Calculated properties

According to r²SCAN, an O vacancy with added H near the interface of amorphous Hf0.5Zr0.5O2 on amorphous SiO2 (0.3 Å into the amorphous Hf0.5Zr0.5O2 from interface 1) (remark: one site in one model; a metastable level in HSE06; the same calculation in HSE06 missed its lab check) has a defect level (+1/0) above EV of a-Hf0.5Zr0.5O2 of 3.79 eV.